Computed values

Formula, System, Functional, Remark, Initial-state O 1s core-level shift (CLS) from the mean O binding energy in the defect-free film [eV], "ΔE_B(O 1s, initial state) with respect to the same site in the defect-free cell [eV]"
a-InGaZnO4 (cooling rate 3 K/ps), "O atom (bonded to 3 Ga; 3.09 Å from the defect) at an O vacancy holding one H (charge -1; as H on metal; the missing O was bonded to 2 In and 1 Zn; nearest metals In at 1.8 Å, In at 1.9 Å, Zn at 2.2 Å, Ga at 3.3 Å and Zn at 3.5 Å)", r2SCAN, "not checked against measurements; a learned potential made the glass; it may ionize in a larger cell; metals trap two of the electrons, and in HSE06 such forms are almost never as stable as charge +1; without the cell's charged background, about 0.2 eV higher per unit of positive charge; with the core hole its sign may differ", 0.36, 0.03